First-principles data

formula  case  theory  remark  gas-phase electronic part of the Gibbs energy barrier at 25 °C [kJ/mol]  continuum solvation part of the Gibbs energy barrier at 25 °C [kJ/mol]  zero-point part of the Gibbs energy barrier at 25 °C [kJ/mol]  thermal enthalpy part of the Gibbs energy barrier at 25 °C [kJ/mol]  entropic (-TΔS) part of the Gibbs energy barrier at 25 °C [kJ/mol]
splitting of the silicon model compound SiH₂(OH)-SiF₃ at the Si-Si bond by HF in water  3 further explicit waters, etchant at 1 mol/L, associative path  ωB97M-V/SMD//B3LYP-D4  this method missed its lab check  38.4  -8.6  -2.1  -3.9  7.1
the aqueous cleavage of the Ge-H bond of Ge(GeH3)2(OH)-H (a cluster model of germanium) by water  3 further explicit waters, in pure water, direct path with no adduct  ωB97M-V/SMD//B3LYP-D4  this method missed its lab check; ωB97M-V's barriers for Ge and SiGe are far above those from measured etch rates  163.9  -38.8  -9.8  -0.9  46.5